[DFT-HSE06] K2PtSb2 [Cmcm], (100) surface, 13.8 Å film: surface energy σ = 0.15 J/m^2
[HSE12s] Sc2ZrN3(001) slab [Immm], 9.5 Å film (remark: doubtful: it includes the strain energy of another functional's geometry): surface energy σ = 2.88 J/m^2
[DFT (LDA)] Ca3Ag2Ge4(010) slab [C2/m], 8.7 Å film (remark: doubtful: it includes the strain energy of another functional's geometry): surface energy σ = 1.01 J/m^2
[DFT-PBEsol] Pb3CdSSe3(010) slab [Cm], 8.4 Å film: surface energy σ = 0.32 J/m^2
[MACE-MPA-0 (machine-learned potential)] SrMg2Y(110) slab [P4/mmm], 5.6 Å film: surface energy σ = 0.60 J/m^2
[DFT-PBEsol] CoCu3(010) slab [C2/m], 7.4 Å film: surface energy σ = 2.15 J/m^2
[optPBE-vdW] CsNaSb(100) slab [I4/mmm], 10.9 Å film (remark: doubtful: it includes the strain energy of another functional's geometry): surface energy σ = 0.34 J/m^2
[r²SCAN+rVV10+SOC] ZrBi(001) slab [P2_13], 8.6 Å film (remark: doubtful: it includes the strain energy of another functional's geometry): surface energy σ = 1.12 J/m^2
[DFT-r2SCAN] Ca4S3 [R-3m], (10-11) surface, 10.2 Å film: surface energy σ = 1.08 J/m^2
[DFT-HSE06] Cd5Se4Te [I-4], (100) surface, 19.5 Å film: surface energy σ = 0.59 J/m^2
[DFT-PBEsol] Mg2LaAu4Zn(11-20) slab [R-3m], 11.3 Å film: surface energy σ = 0.99 J/m^2
[WC] Nb2CN(11-20) slab [P3m1], 7.7 Å film (remark: doubtful: it includes the strain energy of another functional's geometry): surface energy σ = 2.98 J/m^2
[PET-OMat-S (machine-learned potential)] AuCu4(110) slab [I4/mmm], 7.7 Å film: surface energy σ = 1.32 J/m^2 [lab value: Cu0.8Au0.2 (alloy): mean surface energy 1.16 J/m² (1123 K)]
[vdW-DF2] Ag2Al(110) slab [C2/c], 8.2 Å film (remark: doubtful: it includes the strain energy of another functional's geometry): surface energy σ = 0.87 J/m^2
[DFT-HSE06] La2Pd2In(100) slab [P4/mbm], 7.8 Å film (remark: doubtful: it includes the strain energy of another functional's geometry): surface energy σ = 1.16 J/m^2
[DFT-PBEsol] ScSnO2(11-20) slab [R-3m], 8.0 Å film: surface energy σ = 1.08 J/m^2
[DFT (LDA)] TiRh2 [Pnma], (001) surface, 15.6 Å film (remark: doubtful: it includes the strain energy of another functional's geometry): surface energy σ = 2.70 J/m^2
[HISS] TlNiO3(001) slab [Pnma], 10.4 Å film (remark: doubtful: it includes the strain energy of another functional's geometry): surface energy σ = 0.93 J/m^2
[HISS] ScAu8Ga2(001) slab [C2/m], 13.0 Å film (remark: doubtful: it includes the strain energy of another functional's geometry): surface energy σ = 0.87 J/m^2
[DFT-r2SCAN] CsTlZn2Sb2(11-20) slab [P-3m1], 6.8 Å film: surface energy σ = 0.37 J/m^2
[DFT-r2SCAN] TiCoPtGa(100) slab [I-4m2], 7.7 Å film: surface energy σ = 2.30 J/m^2
[DFT-PBEsol] Ga2NP [Cm], (010) surface, 8.8 Å film: surface energy σ = 0.66 J/m^2
[DFT-HSE06] IrIn2(101) slab [I4/mcm], 8.5 Å film (remark: doubtful: it includes the strain energy of another functional's geometry): surface energy σ = 0.88 J/m^2
[DFT-r2SCAN] Cu7Al3 [C2/m], (100) surface, 12.8 Å film: surface energy σ = 1.75 J/m^2
[r²SCAN+rVV10] BaCuAlSi2(100) slab [I-4m2], 4.3 Å film: surface energy σ = 0.96 J/m^2
[HISS] Cs2PaF7(001) slab [C2/c], 7.0 Å film (remark: doubtful: it includes the strain energy of another functional's geometry): surface energy σ = 0.14 J/m^2
[DFT (LDA)] La2PtPd2(100) slab [Immm], 12.4 Å film (remark: doubtful: it includes the strain energy of another functional's geometry): surface energy σ = 1.35 J/m^2
[DFT-PBEsol] PdNiSn4(101) slab [P4/mmm], 3.7 Å film: surface energy σ = 0.73 J/m^2
[DFT-PBEsol] Au4CuGa2(110) slab [Pbam], 10.9 Å film: surface energy σ = 0.92 J/m^2
[DFT-PBEsol] VO2(100) slab [P-1], 13.8 Å film: surface energy σ = 1.07 J/m^2
[r²SCAN+rVV10] HfRhNiZn(100) slab [I-4m2], 4.0 Å film: surface energy σ = 2.27 J/m^2
[HSEsol] Sr4In2Ga(10-11) slab [R-3m], 14.3 Å film (remark: doubtful: it includes the strain energy of another functional's geometry): surface energy σ = 0.67 J/m^2